DFT results

Compound, Space group, Case, Functional, Result
LiBa₄Ga₅Se₁₂, P4̄2₁c, -, HSE06, calculated least direct gap 2.86 eV
Rb₅Li₆B₁₁O₂₂, C2, r²SCAN-relaxed geometry, G0W0 from r2SCAN, calculated band gap 7.75 eV